DFT results

| Compound | Symmetry | System | Functional | Remark | Result |
|---|---|---|---|---|---|
| Ta₄Ru₅Zn | P4/mmm | neutral Ta vacancy (VTa) (8-fold site), relative to the pure elements, supercell of 40 atoms | r²SCAN+SOC | doubtful: it includes the strain energy of another functional's geometry | E_form 0.7 eV |
| InBiTe2 | Cm | - | hybrid DFT (HSE06) | - | atomic volume 35 Å³ per atom |
| CdSnS₂ | P6₃mc | (112̄0) face, 9.9 Å thick layer | hybrid DFT (HSE06) | - | electron affinity 3.5 eV |
| Ta2WSn | Ama2 | - | DFT (r2SCAN) | - | atomic volume 18 Å³ per atom |
| CBiO3 | R-3m | sheet, 1 layer | r²SCAN+rVV10 | - | ionization potential (IP) 5.7 eV |
| Zr₃PdZn₂ | P4/mmm | neutral Pd vacancy (VPd), relative to the pure elements, supercell of 24 atoms | DFT (PBEsol) | - | E_form 2.3 eV |
| Mn₃Co₄Ga | I4/mmm | - | SevenNet-l3i5 (machine-learned potential) | - | atomic volume 12 Å³ per atom |
| Sc₄AuCu₂Ga | R3̄m | Pt incorporated on the Au sublattice (PtAu), sublattice concentration 1/4 | rVV10 | - | electronic DOS in a window of about ±0.4 eV centered on the Fermi energy 0.791 states/eV per atom |
| Ni4Ga3Ge | R3 | neutral Ga-on-Ni antisite (next to 6 Ga, 1 Ge and 6 Ni), 32-atom cell, from the pure elements | r²SCAN+rVV10 | - | E_form 2.1 eV |
| CdAlSbS | R3m | (11-20) surface, 8.5 Å film | hybrid DFT (HSE06) | - | mean NN distance 2.422 Å; geometric slab thickness excluding atomic radii 7.268 Å; separation of the closest pair of atoms 2.216 Å |
| La5InSe4 | I4/m | (110) surface, 13.7 Å film | hybrid DFT (HSE06) | - | electronic DOS in a window of about ±0.2 eV centered on the Fermi energy 0.361 states/eV per atom |
| Zr₃MoV₂Si₃ | Amm2 | - | PET-OMat-S (machine-learned potential) | - | G_Hill 80.57 GPa; Hill Young's modulus EH 206.1 GPa; ω_max(Γ) of the simulation cell 415.5 cm^-1; isotropic Poisson ratio (VRH) 0.279; vL (polycrystal) 6.528 km s⁻¹; polycrystalline shear wave velocity 3.616 km s⁻¹ |
| ordered In₀.₂₅Al₀.₇₅P₀.₅As₀.₅ | Cm | - | hybrid DFT (HSE06) | - | atomic volume 23 Å³ per atom |
| YTaN₂O | Pmc2₁ | - | HSE12+SOC | - | polycrystalline shear wave velocity 3.070 km s⁻¹; elastic Debye temperature θD 436.5 K |
| Ag₃Zn₃Ga₂ | C2/m | (010) face, 8.5 Å thick layer | DFT (LDA) | doubtful: it includes the strain energy of another functional's geometry | surface energy 1.3 J/m2 |
| ordered Hf₀.₅Zr₀.₅SnS₄ | C2/m | As incorporated on the S sublattice (AsS) (next to 1 Hf, 1 Sn and 1 Zr), sublattice concentration 1/32 | DFT (r2SCAN) | - | net magnetic moment of the simulation cell (spin only) 1 μ_B; max. atomic spin moment ms 0.422 μ_B |
| LaYZn₂In₂ | P3̄m1 | - | DFT (PBEsol) | - | heat of formation -0.5 eV atom⁻¹ |
| Ti5CN4 | I4/mmm | (110) surface, 8.4 Å film | DFT (LDA) | doubtful: it includes the strain energy of another functional's geometry | surface energy 1.9 J/m2 |
| Ni₂CuAl₄ | R3m | (112̄0) face, 5.5 Å thick layer | EAM (force field) | - | surface energy 1.3 J/m2 |
| Li2PtAl | F-43m | - | HSE12s | - | electronic DOS in a window of about ±0.2 eV centered on the Fermi energy 0.301 states/eV per atom; average electron speed at the Fermi level 9.879 10⁵ m/s |
| ordered Ga₀.₆Al₀.₄P₀.₈Sb₀.₂ | Imm2 | - | DFT (r2SCAN) | - | heat of formation -0.5 eV atom⁻¹ |
| Fr2PdSe2 | Immm | P substituting for Se, 1 in 14 | hybrid DFT (HSE06) | - | energy of substitution 1.8 eV |
| CsNa₂F₃ | Immm | (010) face, 11.4 Å thick layer | DFT (PBEsol) | - | electron affinity 1.0 eV |
| Mo3Ru2Ni | P-6m2 | (11-20) surface, 8.2 Å film | hybrid DFT (HSE06) | - | computed electronic band gap 0.0 eV |